- BaPd(010) on BaSnO3(100): r2SCAN+rVV10 minimum distance across the interface d_min 2.65 angstrom, interface dipole barrier -1.53 eV
- P63/mmc Ta2GaC(0001) on R-3m RbHoO2(0001): r2SCAN+rVV10 minimum distance across the interface d_min 3.99 angstrom, interface dipole barrier 3.73 eV
- Ho(10-10) on La2TiO5(010): r2SCAN+rVV10 minimum distance across the interface d_min 2.16 angstrom, interface dipole barrier 1.98 eV
- P213 RhSi(100) on P63mc CdSe(11-20): r2SCAN+rVV10 minimum distance across the interface d_min 2.33 angstrom, interface dipole barrier -0.39 eV
- PtSb(10-11) on Ba3P14(010): r2SCAN+rVV10 minimum distance across the interface d_min 2.26 angstrom, interface dipole barrier 0.47 eV
- ZnSnAs2(100) on cubic CuI(100), lattice match 2: r2SCAN+rVV10 closest atomic contact across the interface 2.30 angstrom
- TaAs(001) on BaCu2O2(001): r2SCAN+rVV10 minimum distance across the interface d_min 1.82 angstrom, interface dipole barrier 3.11 eV
- Cu2SnTe3(010) on InGaSb2(112) [zincblende (110)]: r2SCAN+rVV10 minimum distance across the interface d_min 2.54 angstrom, interface dipole barrier -0.01 eV
- TiSb2(110) on cubic GeTe(100): r2SCAN+rVV10 minimum distance across the interface d_min 2.69 angstrom, interface dipole barrier 0.18 eV
- P42/mnm RuO2(100) on I-42d CuInTe2(110): r2SCAN+rVV10 minimum distance across the interface d_min 1.94 angstrom, interface dipole barrier 0.99 eV
- MoP(0001) on SrZnF4(101): r2SCAN+rVV10 minimum distance across the interface d_min 2.11 angstrom, interface dipole barrier 0.36 eV
- ScAl3(110) on CdTe(110): r2SCAN+rVV10 minimum distance across the interface d_min 2.62 angstrom, interface dipole barrier -0.87 eV